First-principles data

At the r²SCAN level, the (001) B5Ga18GdN24 surface in #1 shows a surface energy of 1.3 J/m2.
At the r²SCAN level, the (011) BaSSe2Si surface in #62 shows a surface energy of 0.3 J/m2.
According to r²SCAN, the (100) Co8Cu3Si8Ti3V5 surface in #25 (no spin) has a surface energy of 2.5 J/m2.
At the r²SCAN level, the (110) Cu2NdO4 surface in #15 (remark: may be polar) shows a surface energy of 1.5 J/m2.
According to r²SCAN, the (10-17) surface of Zr4W3Re5 in R-3m has a surface energy of 3.1 J/m2.
According to r²SCAN, the (001) AsBGe14Ni16 surface in #6 (no spin) has a surface energy of 1.3 J/m2.
At the r²SCAN level, the (0001) Ba9Ge3N10 surface in #176 (another cut) (remark: may be polar) shows a surface energy of 0.5 J/m2.
According to r²SCAN, the (100) AcAlCoLaO6 surface in #129 (no spin) has a surface energy of 1.8 J/m2.
According to r²SCAN+U+rVV10, a (001) slab of cupric chromate (CuCrO4) in #11 has a surface energy of 0.5 J/m2.
At the r²SCAN+rVV10 level, the (101) BeInLiMgTe4 surface in #82 shows a surface energy of 0.5 J/m2.
According to r²SCAN, the (100) Ga3In8MgN8Ni28 surface in #6 (no spin) has a surface energy of 1.2 J/m2.
At the r²SCAN level, the (07-72) surface of Ti6Ru7Al in R-3 shows a surface energy of 3.0 J/m2.
According to r²SCAN, the (01-18) surface of ZnAl4 in R-3m has a surface energy of 0.9 J/m2.
According to r²SCAN, the (11-22) surface of Pt2Ge in P63/mmc (remark: perhaps lowered by a distortion) has a surface energy of 1.3 J/m2.
According to r²SCAN, the (151) Cu2Ni9V3 surface in #65 has a surface energy of 2.5 J/m2.
According to r²SCAN, the (01-12) F7NaY2 surface in #166 has a surface energy of 0.4 J/m2.
At the r²SCAN level, the (100) NaCl-type cadmium(II) selenide surface shows a surface energy of 0.3 J/m2.
According to r²SCAN+rVV10, the (102) As4Ga5Sb surface in #4 has a surface energy of 0.7 J/m2.
At the r²SCAN level, the (331) surface of CoAl2 in Fm-3m (no spin) shows a surface energy of 1.7 J/m2.
According to r²SCAN, the (110) Ge3NdNi surface in #107 (no spin) has a surface energy of 1.0 J/m2.
According to r²SCAN, the (211) Ca4H12Rh3 surface in #229 has a surface energy of 1.0 J/m2.
At the r²SCAN level, the (11-24) B82-AlZr2 surface shows a surface energy of 1.9 J/m2.
According to r²SCAN, the (120) Ag47S24Tl surface in #38 (remark: perhaps lowered by a distortion) has a surface energy of 0.3 J/m2.
According to r²SCAN, the (010) Co2LaO8PrSrTh surface in #8 has a surface energy of 1.2 J/m2.